Simulation summary

When the fourth intermediate in the aqueous cleavage of the Ti-N bond of Ti(OOH)(OH)2-NHTi(OH)3 (a cluster model of titanium nitride in peroxide) by HO2⁻ (keeping its O-O bond) (3 further explicit waters, etchant at 1 mol/L, a path on which the metal first binds the new group; at this point: with the bond whole and a new group other than water on the metal) is calculated with B3LYP-D4/C-PCM, the distance between the central Ti and the leaving N is 2.069 Å.
We ran B3LYP-D4/C-PCM on the second intermediate in the aqueous cleavage of the Ti-N bond of TiF3-NHTi(OH)3 (a cluster model of the oxidised surface of a nitride of Ti) by HO2⁻ (keeping its O-O bond) (3 further explicit waters, etchant at 1 mol/L, a path on which the metal first binds the new group; at this point: with the bond whole and a new group other than water on the metal) and found that its distance between the central Ti and the leaving N is 2.174 Å.